BaSnO3 in Cmmm, neutral O vacancy (site 2 of 2), under -1.2% of biaxial strain in the (110) plane, 30-atom cell, from the pure elements by PBE -> E_form 3.62 eV
MgZn5O6 in Cm, neutral Mg-on-Zn antisite (site 5 of 5), 24-atom cell, from the pure elements by PET-OMat-S (machine-learned potential) -> E_form -2.40 eV
rhombohedral PbSiGe2 in R3m, Vac_Pb^0 center, 28-atom supercell, referenced to the pure elements by PBE -> E_form 0.32 eV
tetragonal HfTiZr2O8 in I-42m, Ti_Zr^0 center, 24-atom supercell, referenced to the pure elements by PET-OMAD-S (machine-learned potential) -> E_form 1.38 eV
trigonal MgCdZnO3 in P3m1, Cd_Zn^0 center, 24-atom supercell, referenced to the pure elements by PBEsol -> E_form 1.06 eV
tetragonal NaBi in P4/mmm, O_i^0 center, Bi-rich environment, 32 atoms per supercell by MACE-MPA-0 (machine-learned potential) -> E_form -2.28 eV
Co in Fm-3m, neutral N interstitial, 27-atom cell, from the pure elements by PET-OMat-S (machine-learned potential) -> E_form 0.28 eV
TaSiC2 in P3m1, neutral C vacancy (site 4 of 6), 36-atom cell, from the pure elements by LDA -> E_form 2.21 eV
KAuCl4 in P21/c, neutral Au interstitial, 24-atom cell, from the pure elements by PET-OMat-S (machine-learned potential) -> E_form 0.62 eV
orthorhombic ordered Sn0.125Ge0.875 in Pmm2, Ge_Sn^0 center, Sn-rich environment, 32 atoms per supercell by LDA (remark: doubtful: it includes the strain energy of another functional's geometry) -> E_form 0.05 eV
hexagonal WMoS2Se2 in P-6m2, Se_i^0 center, 24-atom supercell, referenced to the pure elements by PBEsol (remark: doubtful: it includes the strain energy of another functional's geometry) -> E_form 4.15 eV
WC-type NbN, Vac_N^0 center, Nb-rich environment, 36 atoms per supercell by r2SCAN (remark: doubtful: it includes the strain energy of another functional's geometry) -> E_form 2.10 eV
trigonal ordered MoSe1.5Te0.5 in P3m1, Se_Mo^0 center (next to 6 Se), 24-atom supercell, referenced to the pure elements by LDA (remark: doubtful: it includes the strain energy of another functional's geometry) -> E_form 4.58 eV
trigonal InGaPSb in P3m1, Vac_P^0 center, 36-atom supercell, referenced to the pure elements by MACE-MPA-0 (machine-learned potential) -> E_form 0.88 eV
beta-Si3N4 in P63/m, neutral Si vacancy, 42-atom cell, Si-rich by MACE-MPA-0 (machine-learned potential) -> E_form 11.42 eV
trigonal TiSnSe4 in P-3m1, Vac_Se^0 center (next to 3 Ti), 24-atom supercell, referenced to the pure elements by PBE+D3(BJ) -> E_form 2.58 eV
orthorhombic ordered W0.25Mo0.75Se2 in Pmm2, Vac_Se^0 center (site 1 of 4), 24-atom supercell, referenced to the pure elements by r2SCAN (remark: doubtful: it includes the strain energy of another functional's geometry) -> E_form 2.99 eV
monoclinic KLiMnO2 in C2/m, Vac_Li^0 center, 30-atom supercell, referenced to the pure elements by RPBE (remark: doubtful: it includes the strain energy of another functional's geometry) -> E_form 1.05 eV
low cristobalite (SiO2), Vac_O^0 center, Si-rich environment, 24 atoms per supercell by PBE+D4 (remark: doubtful: it includes the strain energy of another functional's geometry) -> E_form 0.95 eV
tetragonal Cs2RbI3 in I4/mmm, Cs_Rb^0 center, 30-atom supercell, referenced to the pure elements by LDA -> E_form -0.16 eV
TaC in P3m1, neutral Ta interstitial, 30-atom cell, C-rich by LAK (remark: doubtful: it includes the strain energy of another functional's geometry) -> E_form 2.50 eV
orthorhombic BaZrTe6 in Amm2, Zr_i^0 center, 32-atom supercell, referenced to the pure elements by LDA (remark: doubtful: it includes the strain energy of another functional's geometry) -> E_form -0.78 eV
monoclinic ordered Al1.5Ga0.5O3 in Cm, Vac_Al^0 center (site 1 of 3), 30-atom supercell, referenced to the pure elements by r2SCAN+D3(BJ)-ATM (remark: doubtful: it includes the strain energy of another functional's geometry) -> E_form 13.35 eV
rhombohedral GaBP2 in R3m, Vac_Ga^0 center, biaxially strained by +1% in the (0001) plane ({111} in cubic notation), cell of 28 atoms, elemental reference states by LDA (remark: doubtful: it includes the strain energy of another functional's geometry) -> E_form 2.94 eV
rhombohedral AuCrO2 in R-3m, Cr_Au^0 center, 28-atom supercell, referenced to the pure elements by r2SCAN (remark: doubtful: it includes the strain energy of another functional's geometry) -> E_form -1.32 eV
trigonal NbSnS4 in P3m1, Sn_i^0 center, 24-atom supercell, referenced to the pure elements by PET-MAD-S 1.6 (machine-learned potential) (remark: doubtful: it includes the strain energy of another functional's geometry) -> E_form 0.90 eV
cubic Y3InP4 in Pm-3m, Vac_P^0 center (next to 6 Y), 32-atom supercell, referenced to the pure elements by PET-OMAD-S (machine-learned potential) -> E_form 3.22 eV
dhcp Pd, Vac_Pd^0 center (site 1 of 2), 36-atom supercell, referenced to the pure elements by r2SCAN -> E_form 1.20 eV
zinc-blende GaN in F-43m, Vac_N^0 center, N-rich environment, 32 atoms per supercell by PBE -> E_form 3.56 eV
monoclinic B6P5N in Cm, Vac_B^0 center (site 2 of 4), 36-atom supercell, referenced to the pure elements by r2SCAN -> E_form 3.54 eV
rhombohedral Ta4C3 in R3m, Vac_C^0 center (site 1 of 3), C-rich environment, 28 atoms per supercell by PBE -> E_form 1.95 eV
trigonal MnP2O6 in P-31m, O_i^0 center, 27-atom supercell, referenced to the pure elements by PBE (remark: doubtful: it includes the strain energy of another functional's geometry) -> E_form 3.49 eV